Simulation summary

| formula | symmetry | system | theory | remark | result |
|---|---|---|---|---|---|
| nickel trialuminide | Pnma, no. 62 | cementite-type structure, axes c < a < b, in shear on (110) along [001], other stresses relaxed | r²SCAN | - | Al–Al distance for the most elongated Al–Al neighbor pair under 0% shear strain 2.773 Å; Al–Al distance for the most elongated Al–Al neighbor pair under 1.4% shear strain 2.797 Å; Al–Al distance for the most elongated Al–Al neighbor pair under 3.5% shear strain 2.833 Å; Al–Al distance for the most elongated Al–Al neighbor pair under 7% shear strain 2.905 Å; Al–Al distance for the most elongated Al–Al neighbor pair under 8.8% shear strain 2.950 Å; Al–Al distance for the most elongated Al–Al neighbor pair under 10.5% shear strain 2.997 Å |
| vanadium aluminium carbide | P63/mmc, no. 194 | MAX-phase structure, in tension along [2-1-10], other stresses relaxed | r²SCAN | run without spin, though a magnetic state lies lower at the highest stress; past the first instability in r2SCAN | bond length d of the most stretched Al–Al pair at a tensile strain of 20% 3.461 Å; bond length d of the most stretched Al–Al pair at a tensile strain of 22.5% 3.534 Å; bond length d of the most stretched Al–Al pair at a tensile strain of 25% 3.606 Å; bond length d of the most stretched Al–Al pair at a tensile strain of 27.5% 3.678 Å |